Simulation summary

When Tl₄SeCl₂ (I4̄2d) is calculated with r2SCAN+rVV10, the formation energy per atom is -0.85 eV per atom.

When ZnNiIn₄Al₄F₃₀ (P1̄) is calculated with r2SCAN+rVV10, the formation energy per atom is -3.10 eV per atom.

We ran r2SCAN meta-GGA on LiCu₆O₈ (Pc) and found that its formation energy per atom is -0.82 eV per atom.

When K₂TaNbTe₄ (P6̄m2) is calculated with r2SCAN+rVV10, the formation energy per atom is -0.71 eV per atom.

When Ni9Zn2Ga4Al3 (P31m) is calculated with r2SCAN meta-GGA, the formation energy per atom is -0.45 eV per atom.

When Ba₂ScReO₆ (Fm3̄m) is calculated with r2SCAN meta-GGA, the formation energy per atom is -2.95 eV per atom.

We ran HSE06 hybrid DFT on LiAgGaAlS₄ (I4̄) and found that its formation energy per atom is -1.03 eV per atom.

When V2W4O17 (P1) is calculated with r2SCAN meta-GGA, the formation energy per atom is -2.34 eV per atom.

We ran r2SCAN+rVV10 on Ta₃Mo₁₈Tc₄S₄₇ (P3) and found that its formation energy per atom is -0.95 eV per atom.

We ran r2SCANh on FeSi-type OsSi and found that its formation energy per atom is -0.46 eV per atom. Experiment gives it a formation enthalpy of -65.2 kJ/mol (298 K).

We ran r2SCAN meta-GGA on Li₇YZr₂N₆ (P3̄1m) and found that its formation energy per atom is -1.11 eV per atom.

When PdPt₂Ag₁₂Au₂₁ (Pmmm) is calculated with r2SCAN meta-GGA, the formation energy per atom is -0.07 eV per atom.

We ran r2SCAN meta-GGA on Cu₂ZnSiTe₄ (Pmn2₁) and found that its formation energy per atom is -0.23 eV per atom.

We ran r2SCAN meta-GGA on Fe2AlB2 (P4/mbm) and found that its formation energy per atom is -0.32 eV per atom.

When BaRuO₃ (Pmn2₁) is calculated with r2SCAN meta-GGA, the formation energy per atom is -2.03 eV per atom.

We ran HSE06+D3 on AgBe₂GaTe₄ (I4̄2m) and found that its formation energy per atom is -0.34 eV per atom.

We ran r2SCAN meta-GGA on Re8Al9Ge7H (Pm) (no spin) and found that its formation energy per atom is -0.20 eV per atom.

When BeCo23O24 (P1) is calculated with r2SCAN+U, the formation energy per atom is -1.30 eV per atom.

When YPd₄AgHg (Cmmm) is calculated with r2SCAN meta-GGA, the formation energy per atom is -0.54 eV per atom.

When YTh3C4 (R-3m) is calculated with r2SCAN meta-GGA, the formation energy per atom is -0.36 eV per atom.

We ran HSE06 hybrid DFT on Cd₂(CO₃)F₂ (Pbcn) and found that its formation energy per atom is -1.71 eV per atom.

When SrIr₂As₂ (P3₂21) is calculated with r2SCAN+rVV10, the formation energy per atom is -0.70 eV per atom.

We ran r2SCAN meta-GGA on Y₂HfN₃ (C2/m) and found that its formation energy per atom is -1.98 eV per atom.

We ran r2SCAN0 on CsAg₇Bi₈F₃₂ (Imm2) and found that its formation energy per atom is -2.21 eV per atom.